Sn2Pt3S5Se5 (No. 156) was studied in rev-vdW-DF2, where its energy of formation equals -0.41 eV per atom.

ordered Ga0.2Al0.8As0.2Sb0.8 (No. 44) (at 2 GPa) was studied in TASK, where its hole mass (harmonic mean over directions) equals 0.228 m_e.